DFT results

Task: estimate the r2SCAN result for MgZnO2 (Pmc21) with Al on 6.25% of the Mg sites (1.3×10²¹ cm⁻³) (ordered alloy, periodic array of neutral dopants, at the undoped r2SCAN lattice, no spin-orbit coupling) (remark: not checked against measurements).
Answer: VBM energy of the doped crystal relative to the pristine VBM, after alignment at the host cores -0.050 eV, unfolded spectral weight of the valence band maximum 95 %, Al character of the VBM 0.1 %, host-core-aligned shift of the conduction band minimum (CBM) with doping -0.105 eV, spectral weight retained by the conduction band edge 99 % and projection of the CBM state onto Al 1.2 %

Task: estimate the HSE06 on r2SCAN geometries result for Be-substituted GaP (F-43m, Ga-site dopant fraction 6.25%, dopant concentration 1.5×10²¹ cm⁻³) (neutral dopants in a periodic supercell, undoped r2SCAN lattice parameters, without SOC) (remark: not checked against measurements).
Answer: VBM energy of the doped crystal relative to the pristine VBM, after alignment at the host cores 0.125 eV, unfolded spectral weight of the valence band maximum 99 %, Be character of the VBM 1.1 %, host-core-aligned shift of the conduction band minimum (CBM) with doping 0.096 eV, spectral weight retained by the conduction band edge 99 % and projection of the CBM state onto Be 1.4 %

Q: What does LAK on r2SCAN geometries give for N-substituted ZnTe (F-43m, Te-site dopant fraction 6.25%, dopant concentration 1.1×10²¹ cm⁻³) (non-SOC calculation, ordered array of charge-neutral dopants, undoped r2SCAN+rVV10 cell parameters) (remark: not checked against measurements)?
A: The VBM energy of the doped crystal relative to the pristine VBM, after alignment at the host cores is -0.021 eV, the unfolded spectral weight of the valence band maximum is 89 %, the N character of the VBM is 2.8 %, the host-core-aligned shift of the conduction band minimum (CBM) with doping is -0.636 eV, the spectral weight retained by the conduction band edge is 71 % and the projection of the CBM state onto N is 6.2 %.

Q: What does HSE06 on r2SCAN geometries give for the 3C polytype of SiC (F-43m) with sulfur substituting for 3.12% of the carbon at a dopant density of 1.5×10²¹ cm⁻³ (neutral dopants in a periodic supercell, undoped r2SCAN lattice parameters, without SOC) (remark: not checked against measurements)?
A: The VBM energy of the doped crystal relative to the pristine VBM, after alignment at the host cores is -0.113 eV, the unfolded spectral weight of the valence band maximum is 99 %, the S character of the VBM is 1.8 %, the host-core-aligned shift of the conduction band minimum (CBM) with doping is -0.245 eV, the spectral weight retained by the conduction band edge is 99 % and the projection of the CBM state onto S is 3.0 %.

Task: estimate the r2SCAN on r2SCAN+rVV10 geometries result for Mo-site-doped 2H-MoSe2 (P63/mmc) with an atomic ratio V/(Mo + V) of 4.17% (6.7×10²⁰ cm⁻³) (bulk layered structure, periodically repeated neutral impurities, r2SCAN+rVV10 lattice of the pure host, spin-orbit coupling not included) (remark: not checked against measurements).
Answer: VBM energy of the doped crystal relative to the pristine VBM, after alignment at the host cores 0.076 eV, unfolded spectral weight of the valence band maximum 96 %, V character of the VBM 6.0 %, host-core-aligned shift of the conduction band minimum (CBM) with doping 0.038 eV, spectral weight retained by the conduction band edge 99 % and projection of the CBM state onto V 1.5 %

Task: estimate the r2SCAN result for Ge-doped α-Ga2O3 (space group R-3c), 1.56% Ge on the Ga sublattice, 6.5×10²⁰ cm⁻³ (neutral dopants in a periodic supercell, undoped r2SCAN lattice parameters, without SOC) (remark: not checked against measurements).
Answer: VBM energy of the doped crystal relative to the pristine VBM, after alignment at the host cores -0.019 eV, unfolded spectral weight of the valence band maximum 98 %, Ge character of the VBM 0.0 %, host-core-aligned shift of the conduction band minimum (CBM) with doping -0.075 eV, spectral weight retained by the conduction band edge 99 % and projection of the CBM state onto Ge 2.0 %

Task: estimate the TASK on r2SCAN geometries result for InAlP2 (P-4m2) with Sn on 12.5% of the Al sites (1.4×10²¹ cm⁻³) (ordered alloy, periodic array of neutral dopants, at the undoped r2SCAN lattice, no spin-orbit coupling) (remark: not checked against measurements; its carriers are neither clearly free nor bound).
Answer: VBM energy of the doped crystal relative to the pristine VBM, after alignment at the host cores -0.040 eV, unfolded spectral weight of the valence band maximum 97 %, Sn character of the VBM 1.1 %, valence-band-edge spin splitting ΔE_v (minority − majority) 0.044 eV, host-core-aligned shift of the conduction band minimum (CBM) with doping -0.071 eV and spectral weight retained by the conduction band edge 98 %